Computed values

| Compound | Case | Theory | Remark | Minimum Cu–Cu distance within the cluster [Å] | Shortest bond length to surface N [Å] | Q_Bader of the cluster [e] | m_s of the cluster (Hirshfeld, net) [μ_B] | Cluster adhesion energy referenced to the unrelaxed gas-phase cluster in its supported shape (positive means bound) [eV] |
|---|---|---|---|---|---|---|---|---|
| 6-atom Cu cluster on TiN(111) capped by 1 ML NH occupying the N sites of the following layer | lowest-energy structure lying parallel to the surface | r2SCAN+rVV10 | the flat form may be barely stable, or a saddle; an idealized termination | 2.31 | 1.99 | 1.98 | 0.0 | 3.08 |